First-principles data

| Crystal | Symmetry | Case | Functional | Remark | Maximum zone-center phonon frequency (no LO-TO splitting) [cm-1] |
|---|---|---|---|---|---|
| Cd4HgSSe4 | R3m | - | PET-OMat-S (machine-learned potential) | without LO-TO splitting | 255 |
| AgAlSe2 | P-4m2 | - | r²SCAN | without LO-TO splitting | 395 |
| FrAg3S2 | P-3m1 | - | r²SCAN | without LO-TO splitting | 353 |
| cubic AlCu2Ru | F-43m, #216 | - | LDA | without LO-TO splitting | 330 |
| Co3Ni | Pm-3m | at 4.5 GPa | HSE06 | without LO-TO splitting | 304 |
| Mo3As | Pm-3n | on the lattice of Nb3As | r²SCAN | doubtful; without LO-TO splitting | 203 |
| NaMg2AlS4 | I-42m | -2.4% biaxial strain in the (100) plane | r²SCAN | without LO-TO splitting | 455 |
| omega-Nb | - | - | PET-OMAD-S (machine-learned potential) | without LO-TO splitting | 174 |